Relaxed structures from a DFT study of Y on Hf's site near the interface of amorphous HfO2 on amorphous SiO2

They can include metastable forms and reference structures, such as a clean host or a free molecule. Learned potentials proposed many of the starting structures, and made any amorphous part.

A periodic cell (Hf39O150Si35Y, net moment 1 μB), relaxed in r2SCAN:
225
Lattice="11 0 0 0 11 0 0 0 24.3671" pbc="T T T"
O 5.358 10.054 0.036
Y 3.339 10.868 0.033
O 6.991 3.661 0.058
Hf 8.036 7.308 0.141
Si 7.966 2.359 0.18
O 0.768 8.707 0.458
O 1.114 3.324 0.63
O 7.018 1.232 0.935
Hf 4.33 7.633 0.893
O 9.277 2.796 1.076
Hf 10.537 4.638 1.137
O 1.55 0.361 1.208
Hf 10.832 10.341 1.25
O 6.278 7.942 1.254
O 9.04 8.668 1.399
O 8.689 5.779 1.476
Hf 7.263 10.029 1.469
O 3.976 0.891 1.935
O 9.06 0.119 1.962
O 3.266 9.124 2.002
Hf 2.247 2.099 2.055
O 0.626 5.882 2.289
O 4.213 3.387 2.547
O 3.467 6.643 2.468
Hf 5.657 1.935 2.692
O 0.247 9.147 2.939
O 5.83 10.756 2.919
O 0.195 1.541 2.989
O 7.383 3.011 2.987
Hf 9.239 1.867 3.077
O 9.831 4.12 3.237
Hf 7.902 4.965 3.227
Hf 1.742 7.706 3.197
O 7.571 9.136 3.31
Hf 9.389 8.311 3.403
Hf 3.721 10.436 3.465
O 1.64 3.517 3.556
Hf 4.019 5.071 3.674
O 5.993 5.512 3.676
O 2.51 0.953 3.919
Hf 0.381 5.069 4.272
O 8.398 6.673 4.317
O 8.181 0.59 4.354
O 10.965 7.158 4.412
O 5.376 1.687 4.638
O 2.221 5.981 4.626
O 2.727 8.753 4.577
Hf 6.678 10.111 4.831
Hf 1.082 1.897 4.962
O 9.99 2.293 5.194
O 4.683 10.185 5.208
O 9.296 9.106 5.322
O 3.899 3.91 5.369
O 7.668 4.438 5.447
O 6.176 8.192 5.464
O 4.5 6.326 5.606
O 0.282 0.116 5.677
Hf 6.568 6.24 5.701
O 1.292 3.869 5.804
O 10.229 5.296 6
Hf 9.195 0.335 6.08
Hf 9.867 7.319 6.203
Hf 4.155 8.405 6.152
Hf 4.466 2.194 6.332
O 2.44 1.642 6.599
Hf 9.108 3.615 6.558
Hf 2.845 5.236 6.605
O 7.296 10.666 6.692
O 8.092 6.793 7.055
O 0.487 8.052 7.144
O 8.399 1.839 7.177
Hf 0.83 10.089 7.258
O 2.777 9.717 7.407
O 4.897 0.566 7.549
O 3.244 7.043 7.528
O 5.931 2.89 7.592
O 0.095 3.143 7.842
O 9.803 10.311 7.776
O 5.117 8.782 7.919
O 3.437 3.713 7.95
O 1.289 5.555 7.985
O 5.864 5.775 8.058
Hf 6.782 0.985 8.23
Hf 1.875 2.255 8.485
O 8.857 4.263 8.468
O 0.853 0.522 8.686
Hf 1.7 7.449 8.806
Hf 7.817 6.042 8.941
Hf 4.054 10.34 8.972
Hf 5.137 4.01 9.236
Hf 10.859 4.665 9.199
O 9.82 6.51 9.253
Hf 4.926 7.372 9.33
O 3.339 1.276 9.5
O 0.447 8.967 9.598
O 6.13 10.464 9.612
O 8.45 1.131 9.661
O 3.213 8.491 9.705
Hf 10.093 10.814 9.746
O 6.965 7.604 9.805
O 3.84 5.781 9.934
O 5.98 2.211 10.055
O 1.394 3.537 10.229
O 6.907 4.629 10.179
O 1.093 6.269 10.47
Hf 7.992 2.913 10.593
O 9.077 9.272 10.671
O 9.866 3.705 10.854
Hf 10.419 7.682 10.896
O 4 3.636 11.008
Hf 7.07 9.358 11.011
O 10.836 0.9 11.169
O 5.153 8.326 11.293
O 3.917 10.584 11.26
Hf 4.208 1.669 11.389
Hf 2.618 5.071 11.442
Hf 0.293 2.628 11.874
O 8.983 6.645 11.9
Si 4.196 9.297 12.197
O 7.361 10.889 12.195
O 2.378 1.887 12.323
O 7.859 2.439 12.457
O 0.38 7.882 12.572
O 5.434 1.569 12.906
O 1.056 4.363 12.952
O 3.511 5.918 12.985
O 7.276 8.214 13.003
O 2.932 8.696 12.999
Si 6.997 1.192 13.068
Si 8.409 7.056 13.332
O 5.222 9.739 13.41
Si 1.854 1.437 13.829
O 0.336 1.949 13.768
O 1.956 10.862 13.98
Si 0.078 7.606 14.125
O 9.667 4.164 14.24
O 7.724 5.859 14.168
Si 6.172 8.677 14.166
O 9.475 7.796 14.309
Si 0.265 4.564 14.411
Si 4.336 6.043 14.363
O 5.371 7.312 14.428
Si 2.309 9.358 14.359
O 7.384 0.938 14.616
O 5.082 4.612 14.586
O 0.455 6.144 14.653
O 2.816 2.164 14.881
O 0.984 8.655 14.939
Si 8.428 4.755 15.136
O 7.039 9.401 15.326
O 3.406 9.321 15.54
O 7.238 3.811 15.742
O 3.459 6.279 15.724
O 0.722 3.885 15.804
Si 7.658 10.87 15.777
Si 5.617 3.909 15.954
O 9.225 10.95 16.211
O 4.962 2.451 16.264
Si 3.407 2.006 16.376
O 9.179 5.431 16.395
O 3.091 0.523 16.906
O 0.32 1.45 16.863
Si 3.373 9.95 17.026
O 6.897 0.276 17.14
Si 0.908 2.965 17.117
O 5.068 4.824 17.198
Si 4.178 6.194 17.184
Si 10 0.686 17.441
O 2.514 2.942 17.359
O 5.266 7.363 17.447
O 4.801 9.856 17.68
Si 8.939 5.748 17.954
O 2.384 9.082 17.96
O 7.577 6.534 18.104
O 9.154 1.851 18.222
Si 6.181 10.358 18.24
O 3.059 6.462 18.324
O 0.175 3.497 18.471
O 10.157 6.646 18.495
Si 6.42 7.495 18.576
O 7.005 9.006 18.585
O 10.309 10.578 18.583
O 8.739 4.386 18.789
Si 2.602 7.871 19.028
Si 9.698 3.133 19.067
O 5.925 0.205 19.573
O 1.219 7.608 19.753
Si 10.669 7.261 19.893
O 5.904 7.046 20.048
Si 9.868 10.242 20.11
O 3.676 8.36 20.155
O 9.911 8.64 20.293
O 8.371 10.736 20.466
O 9.652 2.873 20.679
Si 6.975 0.485 20.752
O 7.173 2.073 20.817
O 10.872 0.048 21.096
O 10.443 6.153 21.06
Si 4.737 7.532 21.069
Si 8.332 2.848 21.63
O 3.923 6.292 21.704
O 7.762 4.31 21.991
O 6.303 10.974 22.129
O 5.449 8.482 22.193
Si 0.426 0.327 22.583
Si 10.65 6.525 22.631
O 1.044 7.402 22.596
O 1.099 1.831 22.678
O 5.145 4.216 22.662
O 2.504 4.213 22.793
O 1.652 10.186 22.788
Si 3.843 5.171 22.887
O 8.531 2.045 23.043
Si 6.176 9.657 23.043
Si 6.64 4.61 23.136
O 9.427 7.404 23.144
O 6.753 6.143 23.541
Si 1.599 8.627 23.466
Si 1.938 2.911 23.591
O 10.724 5.262 23.653
O 10.402 0.018 23.762
O 3.18 8.54 23.797
O 7.577 9.278 23.759
O 3.133 2.105 24.311
O 3.953 5.929 24.301

A periodic cell (Hf39O150Si35Y, charge -1), relaxed in r2SCAN:
225
Lattice="11 0 0 0 11 0 0 0 24.3671" pbc="T T T"
O 5.372 10.033 0.033
Y 3.355 10.854 0.045
O 7.01 3.662 0.052
Si 7.982 2.358 0.188
Hf 8.06 7.298 0.153
O 0.784 8.716 0.452
O 1.125 3.312 0.57
O 7.026 1.232 0.929
Hf 4.349 7.635 0.889
O 9.293 2.792 1.076
O 1.565 0.359 1.198
Hf 10.588 4.633 1.162
O 6.302 7.929 1.248
Hf 10.849 10.352 1.259
O 9.054 8.665 1.398
O 8.712 5.78 1.48
Hf 7.281 10.025 1.475
O 9.067 0.12 1.949
O 3.999 0.895 1.921
Hf 2.262 2.116 2.029
O 3.295 9.136 1.979
O 0.655 5.912 2.268
O 4.262 3.388 2.528
O 3.495 6.647 2.454
Hf 5.678 1.927 2.695
O 0.259 9.14 2.93
O 5.84 10.741 2.91
O 0.202 1.526 2.976
O 7.401 3.014 2.98
Hf 9.262 1.87 3.076
O 9.856 4.13 3.234
Hf 7.927 4.962 3.233
Hf 1.741 7.68 3.176
O 7.587 9.132 3.31
O 1.639 3.538 3.392
Hf 9.408 8.303 3.404
Hf 3.717 10.446 3.462
Hf 4.032 5.062 3.665
O 6.013 5.509 3.664
O 2.546 0.998 3.915
O 8.19 0.587 4.339
Hf 0.436 5.034 4.302
O 8.399 6.677 4.328
O 10.971 7.138 4.407
O 5.406 1.658 4.641
O 2.243 5.996 4.589
O 2.719 8.756 4.554
Hf 6.677 10.104 4.828
Hf 1.126 2.003 4.941
O 9.995 2.313 5.182
O 4.682 10.165 5.194
O 3.92 3.882 5.344
O 9.329 9.113 5.307
O 6.172 8.18 5.446
O 7.677 4.429 5.45
O 4.508 6.294 5.596
O 0.3 0.177 5.651
Hf 6.565 6.232 5.685
O 1.291 3.888 5.808
O 10.212 5.305 6.014
Hf 9.215 0.351 6.054
Hf 4.137 8.366 6.126
Hf 9.856 7.305 6.196
Hf 4.469 2.179 6.32
O 2.444 1.636 6.597
Hf 9.125 3.617 6.562
Hf 2.776 5.157 6.576
O 7.313 10.649 6.682
O 8.077 6.795 7.062
O 0.473 8.045 7.145
O 8.388 1.836 7.154
Hf 0.849 10.087 7.179
O 2.791 9.706 7.361
O 4.903 0.543 7.532
O 3.176 7.018 7.469
O 5.925 2.872 7.589
O 9.831 10.315 7.744
O 3.429 3.69 7.947
O 5.101 8.741 7.899
O 0.023 3.046 8.001
O 1.265 5.513 8.033
O 5.845 5.76 8.073
Hf 6.789 0.965 8.212
Hf 1.847 2.238 8.466
O 8.823 4.244 8.48
O 0.912 0.447 8.664
Hf 1.681 7.419 8.792
Hf 7.804 6.022 8.937
Hf 4.034 10.328 8.939
Hf 5.127 3.995 9.223
Hf 10.84 4.627 9.229
O 9.796 6.485 9.284
Hf 4.915 7.357 9.326
O 3.337 1.264 9.49
O 8.447 1.098 9.645
O 0.431 8.936 9.619
O 6.116 10.436 9.593
O 3.2 8.476 9.676
Hf 10.124 10.773 9.712
O 6.95 7.581 9.818
O 3.814 5.774 9.924
O 5.977 2.187 10.046
O 6.893 4.608 10.184
O 1.403 3.535 10.27
O 1.087 6.272 10.506
Hf 7.988 2.889 10.567
O 9.068 9.258 10.655
O 9.849 3.689 10.892
Hf 10.417 7.663 10.906
O 4.005 3.626 11.004
Hf 7.064 9.346 10.986
O 10.854 0.894 11.12
O 5.139 8.313 11.297
O 3.899 10.568 11.254
Hf 4.204 1.655 11.364
Hf 2.605 5.055 11.425
Hf 0.288 2.607 11.87
O 8.99 6.633 11.944
Si 4.184 9.288 12.193
O 7.338 10.864 12.194
O 2.381 1.866 12.326
O 7.847 2.415 12.436
O 0.356 7.92 12.595
O 5.417 1.554 12.9
Si 6.98 1.177 13.05
O 1.042 4.341 12.965
O 3.494 5.899 12.987
O 7.268 8.208 13.011
O 2.927 8.679 13.008
Si 8.404 7.061 13.36
O 5.2 9.732 13.415
Si 1.853 1.418 13.824
O 0.328 1.908 13.763
O 1.969 10.846 14.004
Si 0.064 7.614 14.14
O 9.65 4.147 14.249
O 7.719 5.868 14.206
Si 6.155 8.67 14.159
O 9.462 7.809 14.346
Si 0.249 4.558 14.407
Si 4.323 6.032 14.355
O 5.356 7.302 14.421
Si 2.314 9.338 14.371
O 7.373 0.931 14.603
O 5.077 4.605 14.589
O 0.427 6.14 14.649
O 2.8 2.16 14.884
O 0.992 8.638 14.966
Si 8.421 4.744 15.147
O 7.013 9.394 15.329
O 3.412 9.301 15.557
O 3.453 6.268 15.724
O 7.229 3.8 15.752
O 0.709 3.879 15.802
Si 7.629 10.867 15.768
Si 5.609 3.904 15.957
O 9.192 10.941 16.221
O 4.946 2.45 16.271
Si 3.393 2 16.375
O 9.182 5.399 16.413
O 3.089 0.514 16.905
O 0.298 1.44 16.859
Si 3.363 9.941 17.037
O 6.85 0.283 17.119
Si 0.89 2.956 17.109
O 5.067 4.822 17.202
Si 4.185 6.197 17.176
Si 9.98 0.676 17.441
O 2.495 2.926 17.362
O 5.283 7.362 17.418
O 4.773 9.845 17.733
Si 8.94 5.731 17.966
O 2.363 9.08 17.968
O 7.59 6.538 18.105
O 9.137 1.84 18.229
Si 6.17 10.361 18.239
O 3.078 6.471 18.324
O 0.158 3.488 18.463
O 10.167 6.616 18.506
Si 6.427 7.503 18.555
O 7.014 9.014 18.557
O 10.301 10.567 18.578
O 8.723 4.374 18.806
Si 2.602 7.871 19.035
Si 9.688 3.121 19.072
O 5.939 0.206 19.576
O 1.224 7.584 19.757
Si 10.674 7.239 19.903
O 5.902 7.061 20.024
Si 9.872 10.225 20.109
O 3.673 8.367 20.161
O 9.913 8.622 20.28
O 8.377 10.718 20.47
O 9.663 2.858 20.681
Si 6.987 0.478 20.759
O 7.191 2.065 20.819
O 10.883 0.025 21.087
O 10.449 6.139 21.072
Si 4.745 7.537 21.063
Si 8.347 2.84 21.639
O 3.941 6.286 21.685
O 7.781 4.305 21.986
O 6.311 10.969 22.132
O 5.47 8.48 22.179
Si 0.445 0.316 22.573
O 1.117 1.821 22.63
O 5.168 4.218 22.648
Si 10.658 6.524 22.645
O 1.052 7.402 22.592
O 2.528 4.203 22.757
O 1.671 10.179 22.773
Si 3.861 5.167 22.874
O 8.543 2.038 23.047
Si 6.195 9.647 23.045
Si 6.66 4.612 23.134
O 9.434 7.413 23.136
Si 1.958 2.896 23.55
O 6.775 6.145 23.529
Si 1.614 8.625 23.462
O 10.732 5.27 23.669
O 10.425 0.018 23.756
O 3.196 8.529 23.782
O 7.596 9.273 23.754
O 3.154 2.088 24.266
O 3.967 5.928 24.283

A periodic cell (Hf39O150Si35Y, charge -1), relaxed in HSE06:
225
Lattice="11 0 0 0 11 0 0 0 24.3671" pbc="T T T"
O 5.37 10.08 0.018
O 6.999 3.666 0.052
Hf 8.049 7.31 0.15
Y 3.342 10.851 0.073
Si 7.975 2.37 0.192
O 0.774 8.719 0.43
O 1.11 3.316 0.564
O 7.027 1.248 0.941
Hf 4.337 7.633 0.892
O 9.283 2.812 1.076
O 1.546 0.354 1.215
Hf 10.582 4.651 1.158
O 6.286 7.951 1.233
Hf 10.835 10.338 1.233
O 9.038 8.679 1.395
O 8.711 5.796 1.488
Hf 7.272 10.04 1.473
O 9.073 0.131 1.941
O 3.984 0.909 1.935
Hf 2.238 2.116 2.036
O 3.301 9.146 1.98
O 0.656 5.915 2.273
O 4.269 3.406 2.539
O 3.487 6.654 2.458
Hf 5.668 1.94 2.703
O 0.251 9.133 2.911
O 5.833 10.758 2.912
O 0.202 1.56 2.99
O 7.399 3.021 2.986
Hf 9.26 1.878 3.071
O 9.854 4.142 3.229
Hf 7.926 4.964 3.239
Hf 1.736 7.685 3.186
O 7.582 9.153 3.308
O 1.646 3.55 3.397
Hf 9.4 8.32 3.405
Hf 3.706 10.457 3.468
Hf 4.032 5.072 3.674
O 6.015 5.525 3.665
O 2.534 1.006 3.922
O 8.195 0.596 4.337
Hf 0.439 5.042 4.294
O 8.39 6.696 4.326
O 10.966 7.147 4.401
O 5.392 1.667 4.646
O 2.242 6.007 4.596
O 2.718 8.769 4.551
Hf 6.671 10.125 4.825
Hf 1.119 2.016 4.946
O 9.987 2.327 5.186
O 4.677 10.17 5.19
O 9.333 9.118 5.306
O 3.921 3.902 5.356
O 7.681 4.451 5.441
O 6.169 8.204 5.453
O 4.514 6.312 5.598
O 0.292 0.199 5.664
Hf 6.572 6.261 5.666
O 1.288 3.902 5.806
O 10.212 5.316 5.998
Hf 9.207 0.376 6.061
Hf 4.133 8.38 6.132
Hf 9.853 7.311 6.189
Hf 4.462 2.193 6.328
O 2.441 1.654 6.606
Hf 9.124 3.638 6.559
Hf 2.77 5.168 6.58
O 7.311 10.678 6.675
O 8.078 6.794 7.061
O 0.462 8.062 7.145
O 8.382 1.86 7.157
Hf 0.838 10.103 7.185
O 2.778 9.706 7.37
O 4.897 0.557 7.538
O 3.177 7.023 7.473
O 5.915 2.881 7.599
O 9.829 10.341 7.748
O 5.09 8.753 7.905
O 0.035 3.064 8.017
O 3.426 3.701 7.956
O 1.26 5.534 8.033
O 5.84 5.77 8.105
Hf 6.782 0.981 8.217
Hf 1.849 2.25 8.475
O 8.84 4.274 8.47
O 0.911 0.459 8.67
Hf 1.679 7.438 8.786
Hf 7.802 6.03 8.942
Hf 4.031 10.335 8.942
Hf 5.127 4.006 9.234
Hf 10.843 4.645 9.239
O 9.792 6.496 9.303
Hf 4.913 7.366 9.331
O 3.335 1.272 9.504
O 8.44 1.107 9.644
O 0.427 8.948 9.618
O 6.111 10.447 9.591
O 3.199 8.485 9.679
Hf 10.125 10.791 9.717
O 6.944 7.592 9.818
O 3.825 5.781 9.944
O 5.976 2.2 10.053
O 6.905 4.606 10.182
O 1.403 3.556 10.286
O 1.091 6.288 10.502
Hf 7.988 2.888 10.579
O 9.069 9.274 10.655
O 9.848 3.692 10.889
Hf 10.417 7.678 10.911
O 4 3.634 11.013
Hf 7.063 9.355 10.982
O 10.845 0.915 11.124
O 5.138 8.332 11.3
O 3.903 10.579 11.263
Hf 4.2 1.665 11.376
Hf 2.61 5.072 11.433
Hf 0.29 2.622 11.879
O 8.988 6.649 11.942
Si 4.185 9.301 12.201
O 7.332 10.866 12.194
O 2.377 1.874 12.345
O 7.851 2.41 12.442
O 0.357 7.908 12.604
O 5.424 1.558 12.901
O 1.03 4.352 12.978
O 3.495 5.904 13.003
O 7.267 8.211 13.007
O 2.925 8.702 13.015
Si 6.981 1.177 13.052
Si 8.403 7.067 13.356
O 5.2 9.734 13.424
Si 1.837 1.421 13.836
O 0.323 1.932 13.772
O 1.916 10.847 13.996
Si 0.058 7.61 14.145
O 7.72 5.869 14.192
Si 6.16 8.673 14.157
O 9.644 4.152 14.276
O 9.458 7.811 14.342
Si 0.241 4.559 14.422
Si 4.328 6.042 14.366
O 5.362 7.309 14.425
Si 2.293 9.352 14.372
O 7.383 0.927 14.6
O 5.074 4.615 14.602
O 0.415 6.14 14.663
O 2.792 2.129 14.907
O 0.985 8.633 14.969
Si 8.41 4.758 15.154
O 7.028 9.395 15.318
O 3.383 9.343 15.561
O 3.47 6.283 15.739
O 7.221 3.814 15.756
O 0.705 3.887 15.818
Si 7.64 10.864 15.761
Si 5.604 3.909 15.965
O 9.199 10.947 16.221
O 4.94 2.458 16.275
Si 3.392 2.002 16.395
O 9.149 5.436 16.417
O 0.302 1.448 16.858
O 3.103 0.529 16.959
O 6.854 0.272 17.107
Si 0.892 2.959 17.119
Si 3.361 9.953 17.051
O 5.064 4.818 17.213
Si 4.199 6.2 17.189
Si 9.989 0.679 17.438
O 2.494 2.937 17.369
O 5.311 7.345 17.436
O 4.783 9.827 17.714
Si 8.945 5.734 17.979
O 2.371 9.088 17.984
O 9.148 1.836 18.231
O 7.608 6.543 18.181
Si 6.172 10.357 18.226
O 3.093 6.484 18.332
O 0.166 3.476 18.479
O 10.184 6.604 18.508
Si 6.435 7.507 18.585
O 7.014 9.018 18.565
O 10.318 10.572 18.569
O 8.736 4.364 18.792
Si 2.608 7.876 19.044
Si 9.693 3.115 19.076
O 5.947 0.215 19.553
O 1.229 7.578 19.753
Si 10.681 7.242 19.899
O 5.897 7.083 20.049
Si 9.884 10.228 20.096
O 3.665 8.37 20.18
O 9.923 8.627 20.261
O 8.391 10.726 20.449
Si 6.995 0.472 20.738
O 9.652 2.86 20.685
O 7.19 2.057 20.819
O 10.898 0.019 21.076
O 10.446 6.155 21.076
Si 4.735 7.542 21.081
Si 8.335 2.838 21.641
O 3.936 6.284 21.69
O 7.765 4.3 21.983
O 6.319 10.948 22.099
O 5.45 8.477 22.207
Si 0.457 0.322 22.559
O 1.119 1.828 22.618
Si 10.653 6.548 22.644
O 1.042 7.43 22.575
O 5.163 4.221 22.652
O 2.532 4.196 22.766
O 1.685 10.193 22.773
Si 3.858 5.166 22.878
Si 6.186 9.657 23.043
O 8.53 2.047 23.053
Si 6.654 4.612 23.134
O 9.424 7.425 23.134
O 6.777 6.139 23.535
Si 1.613 8.639 23.45
Si 1.95 2.894 23.553
O 10.435 0.024 23.735
O 10.738 5.304 23.676
O 3.187 8.537 23.795
O 7.582 9.28 23.756
O 3.129 2.076 24.279
O 3.96 5.931 24.282

A periodic cell (Hf39O150Si35Y, net moment 1 μB), relaxed in HSE06:
225
Lattice="11 0 0 0 11 0 0 0 24.3671" pbc="T T T"
O 5.357 10.094 0.016
O 6.981 3.654 0.053
Hf 8.026 7.309 0.134
Y 3.327 10.857 0.056
Si 7.959 2.36 0.178
O 0.759 8.704 0.435
O 1.102 3.318 0.621
O 7.021 1.237 0.943
Hf 4.317 7.619 0.893
O 9.267 2.804 1.07
Hf 10.527 4.643 1.124
O 1.534 0.353 1.22
O 6.262 7.954 1.235
Hf 10.823 10.323 1.223
O 9.024 8.671 1.393
O 8.687 5.785 1.481
Hf 7.257 10.034 1.463
O 3.964 0.894 1.944
O 9.068 0.12 1.953
O 3.271 9.121 2.003
Hf 2.23 2.094 2.059
O 0.626 5.871 2.285
O 4.215 3.393 2.549
O 3.459 6.638 2.471
Hf 5.647 1.938 2.697
O 0.242 9.132 2.917
O 5.828 10.763 2.92
O 0.194 1.564 3
O 7.382 3.007 2.991
Hf 9.235 1.865 3.069
O 9.829 4.118 3.227
Hf 7.9 4.958 3.233
Hf 1.744 7.706 3.206
O 7.566 9.144 3.302
Hf 9.384 8.319 3.4
Hf 3.717 10.436 3.466
O 1.663 3.52 3.578
Hf 4.014 5.067 3.679
O 5.993 5.514 3.682
O 2.496 0.941 3.917
Hf 0.383 5.068 4.248
O 8.188 0.588 4.35
O 8.393 6.68 4.314
O 10.962 7.157 4.398
O 5.353 1.691 4.638
O 2.221 5.984 4.632
O 2.731 8.757 4.572
Hf 6.679 10.115 4.827
Hf 1.072 1.881 4.958
O 9.987 2.293 5.199
O 4.686 10.181 5.2
O 9.3 9.099 5.318
O 3.909 3.928 5.383
O 7.677 4.449 5.437
O 6.177 8.202 5.473
O 4.503 6.341 5.61
O 0.275 0.118 5.691
Hf 6.574 6.254 5.689
O 1.296 3.869 5.786
O 10.24 5.29 5.979
Hf 9.188 0.348 6.087
Hf 9.868 7.31 6.19
Hf 4.157 8.416 6.159
Hf 4.458 2.202 6.34
O 2.436 1.655 6.603
Hf 9.111 3.625 6.557
Hf 2.857 5.25 6.611
O 7.295 10.684 6.683
O 8.099 6.782 7.051
O 0.477 8.054 7.14
O 8.392 1.854 7.177
Hf 0.817 10.087 7.272
O 2.765 9.707 7.415
O 3.258 7.043 7.54
O 4.891 0.573 7.552
O 5.922 2.891 7.599
O 9.8 10.331 7.782
O 0.108 3.15 7.863
O 5.109 8.791 7.924
O 3.437 3.718 7.955
O 1.292 5.568 7.976
O 5.864 5.779 8.077
Hf 6.775 0.994 8.233
Hf 1.872 2.26 8.491
O 8.871 4.285 8.456
O 0.856 0.524 8.694
Hf 1.702 7.458 8.8
Hf 7.819 6.044 8.943
Hf 4.051 10.343 8.976
Hf 5.139 4.014 9.245
Hf 10.867 4.67 9.203
O 9.822 6.513 9.266
Hf 4.926 7.376 9.332
O 3.339 1.279 9.511
O 0.446 8.971 9.588
O 6.126 10.471 9.61
O 8.445 1.137 9.658
O 3.214 8.493 9.708
O 6.961 7.61 9.801
Hf 10.093 10.83 9.753
O 3.856 5.782 9.95
O 5.983 2.219 10.059
O 1.399 3.55 10.242
O 6.919 4.624 10.174
O 1.103 6.279 10.462
Hf 7.993 2.909 10.602
O 9.082 9.282 10.667
O 9.867 3.703 10.848
Hf 10.421 7.69 10.895
O 3.999 3.638 11.015
Hf 7.071 9.361 11.004
O 10.828 0.917 11.173
O 5.155 8.34 11.293
O 3.922 10.589 11.266
Hf 4.205 1.672 11.398
Hf 2.627 5.082 11.448
Hf 0.297 2.64 11.879
O 8.981 6.655 11.89
Si 4.199 9.304 12.203
O 7.36 10.883 12.193
O 2.376 1.888 12.341
O 7.865 2.429 12.459
O 0.381 7.863 12.575
O 5.443 1.565 12.903
O 1.049 4.37 12.96
O 3.516 5.919 12.998
O 7.276 8.21 12.994
O 2.93 8.715 13.002
Si 7.002 1.184 13.066
Si 8.408 7.053 13.322
O 5.224 9.733 13.416
Si 1.838 1.433 13.838
O 0.333 1.974 13.776
O 1.891 10.856 13.965
O 7.728 5.851 14.147
Si 0.074 7.594 14.125
Si 6.181 8.674 14.16
O 9.664 4.162 14.262
O 9.472 7.789 14.3
Si 0.261 4.557 14.422
Si 4.343 6.047 14.372
O 5.381 7.313 14.431
Si 2.285 9.368 14.354
O 7.396 0.928 14.61
O 5.081 4.615 14.596
O 0.443 6.136 14.663
O 2.811 2.117 14.903
O 0.978 8.641 14.938
Si 8.42 4.762 15.137
O 7.059 9.395 15.311
O 3.375 9.365 15.537
O 7.233 3.818 15.741
O 3.479 6.288 15.736
O 0.722 3.886 15.816
Si 7.675 10.861 15.766
Si 5.615 3.908 15.959
O 9.239 10.949 16.203
O 4.959 2.452 16.264
Si 3.41 2 16.396
O 9.147 5.461 16.394
O 0.329 1.45 16.859
O 3.11 0.533 16.968
Si 3.375 9.957 17.035
O 6.912 0.256 17.126
Si 0.913 2.962 17.123
O 5.068 4.813 17.205
Si 4.192 6.188 17.195
Si 10.013 0.683 17.432
O 2.517 2.947 17.362
O 5.292 7.338 17.467
O 4.819 9.829 17.646
Si 8.946 5.745 17.961
O 2.4 9.081 17.972
O 9.168 1.841 18.218
O 7.595 6.527 18.175
Si 6.187 10.343 18.222
O 3.073 6.463 18.328
O 0.187 3.478 18.483
O 10.174 6.629 18.491
Si 6.429 7.489 18.604
O 7.006 8.999 18.593
O 10.327 10.576 18.57
O 8.756 4.37 18.769
Si 2.61 7.866 19.033
Si 9.706 3.12 19.066
O 5.933 0.203 19.545
O 1.224 7.597 19.744
Si 10.676 7.257 19.884
O 5.903 7.056 20.074
Si 9.881 10.239 20.093
O 3.672 8.352 20.169
O 9.921 8.639 20.269
O 8.386 10.737 20.44
Si 6.983 0.47 20.725
O 9.64 2.866 20.676
O 7.171 2.057 20.811
O 10.887 0.034 21.083
O 10.44 6.162 21.058
Si 4.729 7.527 21.085
Si 8.321 2.837 21.626
O 3.919 6.281 21.708
O 7.747 4.295 21.984
O 6.311 10.944 22.091
O 5.43 8.471 22.218
Si 0.439 0.323 22.567
Si 10.645 6.538 22.626
O 1.036 7.418 22.58
O 1.103 1.828 22.663
O 5.14 4.21 22.66
O 2.508 4.197 22.797
O 1.666 10.19 22.784
Si 3.84 5.16 22.887
O 8.518 2.044 23.042
Si 6.168 9.658 23.037
Si 6.634 4.6 23.132
O 9.417 7.405 23.14
O 6.756 6.127 23.543
Si 1.599 8.631 23.453
Si 1.932 2.9 23.59
O 10.413 0.016 23.74
O 10.726 5.282 23.652
O 3.172 8.538 23.808
O 7.563 9.275 23.758
O 3.113 2.085 24.321
O 3.947 5.92 24.298
